DFT results

| compound | space group | theory | remark | formation energy [eV/atom] |
|---|---|---|---|---|
| CdZn2S2Se | I-4m2 | PET-OMAD-S+D3(BJ) (machine-learned potential) | - | -0.7 |
| HfTiGe2C4 | P3m1 | AM05 | - | 0.3 |
| SnNiLa | P6₃/mmc | PBEsol | - | -0.6 |
| ZnHfO3 | R3c | LDA | doubtful: it includes the strain energy of another functional's geometry | -3.0 |
| RhWTa₂ | Fm3̄m | PET-OMat-S (machine-learned potential) | - | -0.2 |
| ZrTiAs2 | R-3m | r2SCAN | - | -1.1 |
| GaRbGeBrCl₅ | P1 | PBEsol | - | -1.2 |
| TaNaSe₂ | P6̄m2 | WC | - | -1.0 |
| AlInSrTe₄ | P4/nbm | PBEsol | - | -0.8 |
| BiHfAl | P4/nmm | LDA | doubtful: it includes the strain energy of another functional's geometry | -0.2 |
| Ti₄Zr₄Si₃Ge | I4mm | vdW-DF-cx | doubtful: it includes the strain energy of another functional's geometry | -0.8 |
| GaZn₂Pt₂ | P3̄m1 | r²SCAN+SOC | - | -0.5 |
| Ti₃TaCN | Cm | PBEsol | - | -1.0 |
| Mg6Cu2AuBi3 | Immm | HSE06 | - | -0.1 |
| Ir₃Nb₂ | Immm | HSE06 | - | -0.6 |
| WTi₂ | I4/mmm | MACE-MPA-0 (machine-learned potential) | - | 0.0 |
| CoNi2Al | R-3m | PET-OMat-S (machine-learned potential) | - | -0.1 |
| Al₂PtIr | Cmmm | vdW-DF-cx | - | -0.9 |
| Ga₂LaMg | P4/mmm | r2SCAN | - | -0.4 |
| Al₄AsBi₃ | Pmm2 | LDA | - | 0.0 |
| MoZrTa2Si2 | Fmm2 | PET-MAD-S 1.6 (machine-learned potential) | - | -0.6 |
| SnZnZrMg | Pmmm | PET-MAD-S 1.6 (machine-learned potential) | - | -0.3 |
| BaMgAsCl | P4/nmm | r2SCAN | - | -1.8 |
| NbTiCN | P4mm | SOGGA | - | -1.2 |
| RhTiZr | P4/nmm | r2SCAN | - | -0.6 |
| PtHfTiSe₆ | P312 | r²SCAN+rVV10 | - | -1.0 |
| La₂Zn₂GeSn | P6̄m2 | MACE-MPA-0 (machine-learned potential) | - | -0.7 |
| AlGa₂In₂P₅ | Imm2 | PBEsol | - | -0.4 |
| AlGa₂BSb₄ | P4̄2m | HSE06 | - | 0.0 |
| Mg₂GeO₄ | Imma | PBEsol | - | -2.4 |
| MgCa₂Te₃ | P3̄m1 | LDA | - | -1.4 |
| BaSn2O3 | C2/c | AM05 | - | -1.8 |